Simulation summary

## Hg5Cd5Te2Se2S6 [I-4]
r2SCAN+rVV10 results
formation energy per atom: -0.5 eV atom⁻¹

## Mg11PdW12O48 [P2]
r2SCANh results
formation energy per atom: -2.5 eV atom⁻¹

## SnSi23O48 [Cmmm]
r2SCAN0 results
formation energy per atom: -2.9 eV atom⁻¹

## Ho6Ir5 [Immm]
r2SCAN meta-GGA results
formation energy per atom: -1.0 eV atom⁻¹

## Rh2GaBi [P4/nmm]
r2SCAN meta-GGA results
formation energy per atom: -0.4 eV atom⁻¹

## RaCO3 [Pnma]
r2SCAN+rVV10 results
formation energy per atom: -2.4 eV atom⁻¹

## IrIn31Sb32 [Cm]
r2SCAN+rVV10 results
formation energy per atom: -0.2 eV atom⁻¹

## RhInBi [Fmmm]
r2SCAN meta-GGA results
formation energy per atom: -0.2 eV atom⁻¹